Computed values

Within r²SCAN ΔSCF on r²SCAN+rVV10 geometries, a Cl atom (bonded to Hf of the surface) of reacted WCl6 (split into Cl5W (on Hf and O) and Cl (on Hf)) on HfO2 (amorphous, 6.7 surface OH per nm²) (θ = 0.84 nm⁻²) (remark: its lab check passed, but had no case like this; one small patch, and a learned potential made the glass; other products may be lower) is found to have a Cl 2p3/2 binding energy (referenced to the vacuum level of the adsorbate-free surface, calibrated to one measured line) of 202.58 eV.